DFT results

crystal	symmetry	system	theory	theoretical Eg (direct) [eV]
IF₅	Cmc2₁	biaxial ε∥ = +1%, (001) plane	LDA	3.054